ZrTiO4 (space group P2/c) by DFT-PBE -> Γ-point frequency of the computational cell's topmost phonon branch 779.6 1/cm
CsRbSnI6 (space group F-43m) by DFT-PBEsol -> Γ-point frequency of the computational cell's topmost phonon branch 159.7 1/cm
Li4Ti2SiGeO10 (space group P-4m2) by DFT-PBEsol -> Γ-point frequency of the computational cell's topmost phonon branch 935.0 1/cm, hole effective mass (harmonic mean over directions) 1.520 mₑ
Sc2TaNbO8 (space group Cm) by MACE-MPA-0 (machine-learned potential) -> Γ-point frequency of the computational cell's topmost phonon branch 939.0 1/cm
In6SbAs4P (space group Cm) by DFT-r2SCAN -> Γ-point frequency of the computational cell's topmost phonon branch 303.8 1/cm, energy relative to the composition-weighted average of In3As2P and In3SbAs2 in their Cmc21 forms 7.862 meV/atom
B2NAs (space group P3m1) by DFT-PBE -> Γ-point frequency of the computational cell's topmost phonon branch 938.3 1/cm
Ag2As2S3TeSe2 (space group Cm) by PET-OMat-S (machine-learned potential) -> Γ-point frequency of the computational cell's topmost phonon branch 350.8 1/cm
LuInO3 (space group R-3) by DFT-PBEsol -> Γ-point frequency of the computational cell's topmost phonon branch 595.2 1/cm